Calculated properties

With r²SCAN+U, we obtain for B1 O4 W1 (space group C2/m, no. 12) a formation energy from the elements of -2.3 eV atom⁻¹.
With DFT (r2SCAN), we obtain for Pd3Te (space group I-4) a formation energy from the elements of -0.2 eV atom⁻¹.
With DFT (r2SCAN), we obtain for F4 Ga2 Te1 (space group P2_1/c, no. 14) a formation energy from the elements of -2.3 eV atom⁻¹.
Calculations on Ba1 La1 O2 (space group C2/m, no. 12) with DFT (r2SCAN) yield a formation energy from the elements of -2.9 eV atom⁻¹.
Calculations on As1 Cu3 Mn1 Ru1 (space group Cmcm, no. 63) with DFT (r2SCAN) yield a formation energy from the elements of -0.1 eV atom⁻¹.
Calculations on Mn3V2O8 (space group Cmce) with r²SCAN+U yield a formation energy from the elements of -2.3 eV atom⁻¹.
With r²SCAN+rVV10, we obtain for Gd2 O5 Sn1 (space group R3m, no. 160) a formation energy from the elements of -3.1 eV atom⁻¹.
In experiments on Y2O3 (Ia-3), the formation enthalpy is -1906.7 kJ/mol. With DFT (r2SCAN), we obtain for Gd2S3-type Y2O3 a formation energy from the elements of -3.8 eV atom⁻¹.
Calculations on Fe10 Ni7 O24 (space group C2/m, no. 12) with r²SCAN+U yield a formation energy from the elements of -1.4 eV atom⁻¹.
With r²SCAN+U, we obtain for Ga1 Mo1 O5 Zn2 (space group R3m, no. 160) a formation energy from the elements of -1.9 eV atom⁻¹.
Calculations on Mn1 O5 Zn4 (space group R3m, no. 160) with r²SCAN+U yield a formation energy from the elements of -1.7 eV atom⁻¹.
With DFT (r2SCAN), we obtain for tetragonal tungsten bronze Sr3Nb5O15 a formation energy from the elements of -3.1 eV atom⁻¹.
With DFT (r2SCAN), we obtain for Co1 Si2 Sn1 (space group P2_1/c, no. 14) a formation energy from the elements of -0.2 eV atom⁻¹.
Calculations on Al1 C1 O1 Sc1 (space group P6_3mc, no. 186) with DFT (r2SCAN) yield a formation energy from the elements of -1.9 eV atom⁻¹.
With r²SCAN+rVV10, we obtain for Ni2 P1 Sb1 (space group P2_12_12_1, no. 19) a formation energy from the elements of -0.3 eV atom⁻¹.
With hybrid DFT (HSE06), we obtain for Na1 O5 P1 Tc1 (space group P321, no. 150) a formation energy from the elements of -2.0 eV atom⁻¹.